DFT results

At the DFT-HSE06 level, CuNi2Zr [P4/mmm] shows a calculated electronic band gap of 0.00 eV.

At the DFT-PBEsol level, BHgMg2N3 [P63/mmc] shows a calculated electronic band gap of 0.00 eV.

At the DFT-HSE06 level, GeMg3N [Pm-3m] shows a calculated electronic band gap of 0.00 eV.

According to DFT (LDA), MgSb2 [Pna21] has a calculated electronic band gap of 0.90 eV.